[r2SCANh] GaN [P42/mnm] (remark: doubtful: it includes the strain energy of another functional's geometry): ΔE relative to the WZ phase = 56.93 meV atom⁻¹
[GFN1-xTB (tight binding)] zincblende BeTe: ΔE relative to the WZ phase = -5.80 meV atom⁻¹
[DFT-r2SCAN] beryllium sulfide (BeS) [P4₂/mnm, No. 136]: ΔE relative to the WZ phase = 51.61 meV atom⁻¹
[DFT-PBEsol] wurtzite CdO, started as Cmc21: ΔE relative to the WZ phase = 0.000 meV atom⁻¹
[DFT (LDA)] aluminum nitride (AlN) [P4₂/mnm, No. 136]: ΔE relative to the WZ phase = 41.19 meV atom⁻¹
[DFT (LDA)] zincblende MgSe (remark: doubtful: it includes the strain energy of another functional's geometry): ΔE relative to the WZ phase = 5.21 meV atom⁻¹
[DFT-r2SCAN] NaCl-type LaN: ΔE relative to the WZ phase = -15.97 meV atom⁻¹